DFT results

When Y3MgAu4 (R-3m) is calculated with r2SCAN, the real part of the dielectric function at 633 nm is -7.0 and the imaginary part of the dielectric constant at a wavelength of 633 nm is 7.6.
We ran r2SCAN on Nb<sub>3</sub>Mo<sub>4</sub> (R-3) and found that its real part of the dielectric function at 633 nm is -3.1 and its imaginary part of the dielectric constant at a wavelength of 633 nm is 22.